At the HISS level, interstitial H near the Si₀.₇₅Ge₀.₂₅/Si(001) interface, with the Si₀.₇₅Ge₀.₂₅ pseudomorphic (1.3 Å inside the Si₀.₇₅Ge₀.₂₅ from interface no. 1, bonded to 2 Si for the +1 charge state, to 1 Si for the -1 charge state) (remark: one site in one model; shallow levels aren't counted; its depth differs with its charge) shows a q(EF = E_VBM), Si₀.₇₅Ge₀.₂₅ of 1 e and a stable charge state at the CBM of Si₀.₇₅Ge₀.₂₅ of -1 e.
According to HISS, V_Si near the SiO₂/Si₀.₇₅Ge₀.₂₅(110) interface (Si₀.₇₅Ge₀.₂₅ pseudomorphic to Si) (at a depth of 4.5 Å in the Si₀.₇₅Ge₀.₂₅ from interface 2, with 1 Ge + 3 Si as nearest neighbors) (remark: one site in one model; shallow levels aren't counted; a broken-symmetry spin state) has a q(EF = E_VBM), Si₀.₇₅Ge₀.₂₅ of 0.00 e and a stable charge state at the CBM of Si₀.₇₅Ge₀.₂₅ of -1 e.
According to HSE06, a Si dangling bond (backed by two Ge and one Si) with Al in place of the Si near the interface of HfO2/SiO2 on Si0.75Ge0.25(001) strained to Si (0.6 Å into the Si₀.₇₅Ge₀.₂₅ from interface 4, lower (001) face of Si₀.₇₅Ge₀.₂₅ against SiO₂) (remark: one site in one model; shallow levels aren't counted; the defect moves or rebonds away from this site) has a q(EF = E_VBM), Si₀.₇₅Ge₀.₂₅ of 0.00 e and a stable charge state at the CBM of Si₀.₇₅Ge₀.₂₅ of -2 e.